{"compound": "Cs3RbCl4", "space_group": "Im-3m", "method": "DFT-PBEsol", "orientationally averaged effective hole mass (harmonic average) [mₑ]": 1.230, "GH [GPa]": 11.00, "Young's modulus (Voigt–Reuss–Hill average) [GPa]": 27.65, "C11 [GPa]": 38.77, "C12 [GPa]": 8.94}